DFT results

Task: estimate the DFT-r2SCAN result for Rh₂Zn in C2/m.
Answer: Re(ε) at 633 nm -11 and ε2 at 633 nm 33

Q: What does DFT-r2SCAN give for lithium peroxide in R3m?
A: The in-plane (ab) hole effective mass is 2.0 m_e and the hole effective mass along the c axis is 4.8 m_e.

Task: estimate the DFT-r2SCAN result for Cu₅Au in P6̄2m.
Answer: shortest Cu–Cu bond length 2.56 Å and Cu–Au nearest-neighbor distance 2.61 Å

Q: What does r2SCAN+U+rVV10 give for SrMnCl₄ in I4₁/amd?
A: The Bader partial charge averaged over Sr sites is 1.66 e, the Bader partial charge averaged over Mn sites is 1.42 e and the Bader partial charge averaged over Cl sites is -0.77 e.